When a (101)-oriented Sc$_2$Cu$_2$Sn surface [P4/mbm] (7.8 Å film) is calculated with PBEsol, the surface energy is 1.53 J/m². When rubidium substituting for barium (Rb$_{Ba}$) in rock-salt barium monoxide (1 in 27) is calculated with PBEsol, the substitution energy is 3.34 eV.